α-cristobalite SiO2(101) with 4.9 NH2 per nm², reaction N-H* + AlCl3 → N-AlCl2* + HCl (first ligand exchange), 1.63 nm² cell by transition-state theory on rev-vdW-DF2//r2SCAN+rVV10 (remark: r2SCAN+rVV10 missed its lab check on barriers; a higher saddle may lie on the way; the products lie above the transition state; the surface is metastable, as it has a lower form) -> log₁₀ of the first-order rate constant for reaction from the adsorbed state, in s⁻¹, at 100 °C -2.3, log₁₀ of the first-order rate constant for reaction from the adsorbed state, in s⁻¹, at 200 °C 0.7, log₁₀ of the first-order rate constant for reaction from the adsorbed state, in s⁻¹, at 300 °C 2.6, log₁₀ of the first-order rate constant for reaction from the adsorbed state, in s⁻¹, at 400 °C 3.9
H-terminated Si(001)-(2×1) except at the reaction site, reaction BH2* + H* → BH* + H2(g) (elimination from an adsorbed fragment; the group's H leaves with the other site's H) at the two atoms of one dimer (Si-BH2 and Si-H), periodic surface cell, 2.36 nm² by transition-state theory on RPBE//r2SCAN+rVV10 (remark: not checked against measurements) -> common logarithm of the reaction rate constant over the barrier (s⁻¹) at T = 400 °C -5.5, common logarithm of the reaction rate constant over the barrier (s⁻¹) at T = 600 °C -1.2, common logarithm of the reaction rate constant over the barrier (s⁻¹) at T = 800 °C 1.5, common logarithm of the reaction rate constant over the barrier (s⁻¹) at T = 1000 °C 3.4
otherwise clean Si(001)-(2×1) with all first-layer atoms being Ge, reaction Ge2H5* → GeH2* + GeH3* (decomposition of an adsorbed fragment; the group's GeH3 moves to a surface Ge atom that is three or more bonds from its site, and its Ge atom bonds to a surface Ge atom that is bonded to its site) at the two atoms of one dimer (Ge-Ge2H5 and Ge-H), periodic surface cell, 2.36 nm² by transition-state theory on HSE06-D3(BJ)//r2SCAN+rVV10 (remark: r2SCAN+rVV10 missed its lab check on barriers; a lower path may exist; other bonds change too) -> common logarithm of the reaction rate constant over the barrier (s⁻¹) at T = 400 °C -3.3, common logarithm of the reaction rate constant over the barrier (s⁻¹) at T = 600 °C 0.7, common logarithm of the reaction rate constant over the barrier (s⁻¹) at T = 800 °C 3.2, common logarithm of the reaction rate constant over the barrier (s⁻¹) at T = 1000 °C 5.0